First-principles data

crystal & space group & system & method & remark & isotropic ¹⁷⁷Hf hyperfine coupling a [MHz] & axial ¹⁷⁷Hf hyperfine coupling b (A∥ = a + 2b) [MHz] \\
\hline
Hf1 O2 & Pca2_1 & Ta(Hf)-Mg(Hf) associate, charge 0, spin 1/2, about C1 symmetry, nucleus: Hf with 7 O at 2.01 to 2.24 Å, 2.24 Å from the atom with the most spin & PBEsol on HSE06 geometries & this charge is never the stable one; the electron may be partly the host's own; the isotropic part lacks core polarization & -13.0 & -0.40 \\
Hf1 O4 Zr1 & Pc & N(O)-Ga(Hf) associate, polar orthorhombic phase, Hf and Zr in alternate (001) planes, charge -1, spin 1/2, on the O site with 2 Hf and 1 Zr at a mean 2.11 Å, about C1 symmetry, nucleus: Hf with 6 O at 2.03 to 2.29 Å and 1 N at 2.22 Å, 2.22 Å from the atom with the most spin & r2SCAN on HSE06 geometries & this charge is never the stable one; the isotropic part lacks core polarization & -21.7 & -0.78 \\